First-principles data

Task: estimate the PBE0-D3(BJ) on r²SCAN+rVV10 geometries result for the reaction Hf-O + NH3 → Hf-NH2 + H-O of one molecule with one Hf-O bond in glassy Hf₂Si₂O₅N₂ (single reaction site picked for a low TS: breaking bond 2.02 Å, first shell of attacked Hf 6 O, first shell of leaving O 2 Hf, angle at leaving atom 104°) (remark: a learned potential made the glass).
Answer: computed gamma-point energy gap of the simulation cell before exposure to the molecule 4.85 eV, computed Γ-point band gap of the supercell in the pre-reaction complex 4.99 eV, computed transition-state band gap at Γ 4.99 eV and computed supercell band gap at Γ in the product state 5.01 eV